DFT results

[HSE06 on r2SCAN geometries] amorphous form of InGaZnO4, Ga atom (bonded to 4 O at 1.79 to 1.90 Å), defect-free, melt-quenched sample 3 (remark: such values missed their lab check; a learned potential made the glass): quadrupole coupling C_Q of ⁷¹Ga = -14.9 MHz